First-principles data

When triclinic Ca15Ge9O32 in P1 is calculated with DFT-r2SCAN, the modulus of rigidity (G) is 45 GPa and the Young's modulus (Y) is 116 GPa.
When tetragonal SrZrVGeO in P4/nmm is calculated with DFT-r2SCAN, the K_0 is 121 GPa.
We ran DFT-HSE06 on tetragonal RaBa(O2)2 in P4/nmm and found that its computed band-gap energy is 3.92 eV.
We ran DFT-r2SCAN on a (10-14)-oriented rhombohedral Th2NS surface in R-3m and found that its surface energy per unit area is 1.11 J/m2.
When RbCa2Th2Ti4VO16 in C2/c is calculated with DFT-r2SCAN, the largest site-resolved magnetic moment is 1.30 Bohr magnetons, the saturation magnetic polarisation J_s is 0.00 T and the min(E_non-FM) − E_FM is -16 meV per magnetic atom.
We ran DFT-HSE06 on Ti2B2O7 in C2/c and found that its computed band-gap energy is 3.84 eV.
We ran r2SCAN+rVV10 on α-SnS and found that its volumetric mass density is 5.10 g/cm3, its formation energy ΔE_cp relative to the most competing phases is -87 meV atom⁻¹ and its cohesive energy (E_coh) is 3.79 eV/atom. Measurements on it find a density of 5.08 g/cm³ (288 to 298 K) and a cohesive energy of 682 kJ/mol (heats of formation).
We ran DFT-r2SCAN on cubic ZnBe3Te4 in P-43m and found that its K_0 is 57 GPa.
When trigonal ThHf2S6 in P-31m is calculated with r2SCAN+D4, the cell volume per atom is 25.3 Å^3/atom.
When Ag2In2SiS6 in Cc is calculated with r2SCAN+rVV10, the magnetic moment per atom is 0.00 Bohr magnetons per atom.
We ran DFT-r2SCAN on the (311) surface of ScMo3 in Fm-3m and found that its vacuum work function is 3.42 eV.
When monoclinic Sr16UTa6TcO24N8 in P2 is calculated with DFT-r2SCAN, the volumetric mass density is 6.61 g/cm3, the formation energy ΔE_cp relative to the most competing phases is 71 meV atom⁻¹ and the cohesive energy (E_coh) is 6.16 eV/atom.
We ran DFT-r2SCAN on triclinic Sr8Ca7CrO16 in P-1 and found that its K_0 is 99 GPa.
When ZrTa4S in P4/nmm is calculated with DFT-r2SCAN, the heat of formation is -0.54 eV/atom.
When tetragonal AcRuGe in P4/nmm is calculated with DFT-r2SCAN, the volumetric mass density is 9.22 g/cm3, the cohesive energy (E_coh) is 5.22 eV/atom and the density of states at the Fermi energy is 0.723 per eV per atom.
When rhombohedral Ba4ZrSe6 in R-3c is calculated with DFT-HSE06, the computed band-gap energy is 2.32 eV.
We ran DFT-HSE06 on Cr8PaSn7GeAs7O48 in Cmm2 and found that its volumetric mass density is 6.31 g/cm3 and its formation energy ΔE_cp relative to the most competing phases is 54 meV atom⁻¹.
We ran the single-layer tool (HSE06, on r2SCAN+rVV10's structure) on monoclinic InGa2Te3 in C2/m and found that its HSE06 energy gap of a single layer in vacuum is 2.02 eV.
When tetragonal Sr2CaTi3O9 in P4/mmm is calculated with DFT-HSE06, the computed band-gap energy is 3.36 eV.
We ran r2SCAN+rVV10 on tetragonal CsGe6Nb24Te24 in P4/m and found that its Wulff-shape surface energy Σγ_hkl A_hkl/ΣA_hkl is 0.18 J/m2, its percentage area of the main crystallographic form in the equilibrium habit is 69 %, its flatness of the Wulff construction is 1, its elongation of the Wulff shape is 7.97, its degree of sphericity of the equilibrium crystal habit is 0.61 and its ΔE_f (5 nm particle) is -0.548 eV/atom.
We ran DFT-r2SCAN on the (0001) surface of MgMoN2 in P63/mmc and found that its ionization potential (IP) is 3.60 eV.
We ran r2SCAN+rVV10 on La3Zn3As3N2 in Pmmn and found that its K_0 is 72 GPa.
When hexagonal Ta2Co3Si in P63/mmc is calculated with DFT-r2SCAN (remark: the magnetic order is undecided), the magnetic moment per atom is 0.07 Bohr magnetons per atom.
We ran DFT-r2SCAN on cubic Mg6HfO8 in Fm-3m and found that its volumetric mass density is 4.78 g/cm3, its formation energy ΔE_cp relative to the most competing phases is 120 meV atom⁻¹ and its cohesive energy (E_coh) is 5.64 eV/atom.